First-principles data

Q: What does ωB97M-V without VV10//ωB97X-D3(BJ) give for gaseous W(CO)4(thf) (name: tetracarbonyl(tetrahydrofuran)tungsten)?
A: The μ is 10.42 D.

Q: What does r2SCAN+rVV10 give for iridium on the germanium site (Ir_Ge) in cristobalite-like GeSe2 (I-42d, tetragonal)?
A: The nearest-neighbour Ir–Se distance, charge state -2 is 2.37 Å, the magnitude of the Ir displacement from its lattice site for defect charge -2 is 0.61 Å, the nearest-neighbour Ir–Se distance, charge state -3 is 2.39 Å and the magnitude of the Ir displacement from its lattice site for defect charge -3 is 0.58 Å.

Task: estimate the scalar-relativistic CCSD(T) result for an isolated pair of neutral Lu and Re atoms (lowest electronic state found, spin-unrestricted) (remark: less sure, as one determinant describes the pair poorly; unlike r2SCAN's).
Answer: net number of unpaired spins at a separation of 2.2 Å 2

Q: What does r2SCAN ΔSCF give for an In atom (with a share of the trapped electrons; neighbours O at 2.15, 2.16, 2.19 and 2.27 Å; nearest metal Ga at 2.65 Å; 1.77 Å from the defect) at an O vacancy holding one H (charge -1; as H on metal; the missing O was bonded to 1 In and 2 Ga; nearest metals Ga at 1.7 Å, In at 1.8 Å, Ga at 2.2 Å, Ga at 3.2 Å and Ga at 3.3 Å) in amorphous In-Ga-O with In:Ga = 1:5 (remark: not checked against measurements; a learned potential made the glass; metals trap two of the electrons, and in HSE06 such forms are almost never as stable as charge +1; without the cell's charged background, about 0.2 eV higher per unit of positive charge)?
A: The In 3d XPS binding energy shift vs. the mean over In atoms in the defect-free film is -0.35 eV.

Q: What does rev-vdW-DF2 give for AlH(CH3) adsorbed on Al-terminated Al3Ta(110) precovered with 17.9 Ta per nm² (1.4 nm² cell) (remark: an adsorbed state may be short-lived)?
A: The nearest surface Ta distance from adsorbate Al is 2.81 Å, the nearest surface Ta distance from adsorbate C is 2.42 Å, the nearest surface Ta distance from adsorbate H is 1.94 Å, the Al–C bond length in the adsorbate is 2.11 Å, the d_max(C-H) within the adsorbate is 1.14 Å and the Al–H bond length in the adsorbate is 1.80 Å.

Q: What does ωB97X-D3(BJ) give for the protolysis of Rh(Me-amd)(CO)2 by PH3 in the gas phase, giving Rh(PH2)(CO)2 and HMe-amd (HMe-amd: N,N'-dimethylacetamidine, Me-amd: N,N'-dimethylacetamidinate)?
A: The ΔrS(298 K, 1 bar) is 47.3 J/(mol K) and the zero-point vibrational energy contribution to the heat of reaction is 8.1 kJ/mol.

Task: estimate the HSE06-D3(BJ)//r2SCAN+rVV10 result for the reaction (O)2SiH(NMe2)* + H2O → (O)2SiH(OH)* + HNMe2 (co-reactant's ligand exchange; following O-H* + SiH(NMe2)3 → O-SiH(NMe2)2* + HNMe2 and then O-H* + O-SiH(NMe2)2* → (O)2SiH(NMe2)* + HNMe2; the grafted Si is bonded to two O of the surface) on amorphous SiO2 with 4.1 OH per nm² (1.45 nm² cell) (remark: one patch of a glass that a learned potential made).
Answer: calculated thin-slab band gap including surface states before the reaction 5.21 eV, top of the slab's occupied states referenced to vacuum before the step -6.59 eV, position of the initial slab's lowest empty electronic state relative to E_vac -1.38 eV, calculated HOMO–LUMO gap of the thin slab at the TS (including surface states) 6.49 eV, calculated E_LUMO − E_HOMO of the thin slab after the step (surface states counted, any volatile product removed) 7.45 eV and ε_HOMO of the product slab relative to the vacuum level after removal of any volatile product -9.33 eV

Task: estimate the r2SCAN result for a Zn atom (bonded to 4 O at 1.91 to 2.13 Å) in amorphous Ga-Zn-O with Ga:Zn = 1:1 (sample 6, generated by quenching, no defect introduced) (remark: such values missed their lab check; a learned potential made the glass; the sign means little, as η is near 1).
Answer: electric quadrupole interaction constant C_Q(⁶⁷Zn) 26.9 MHz and asymmetry parameter η of the electric field gradient tensor 0.93